r2SCAN+rVV10 gives Th2NBr3 (C2/m) an energy above hull of 62 meV/atom, a cohesive energy of 5.56 eV/atom, a density of 7.28 g/cm³ and a formation energy with spin-orbit coupling of -1.895 eV/atom.
r2SCAN gives half-Heusler NbIrSn an energy above hull of 0.0 meV/atom, a cohesive energy of 6.26 eV/atom, a density of 11.24 g/cm³ and a formation energy with spin-orbit coupling of -0.647 eV/atom.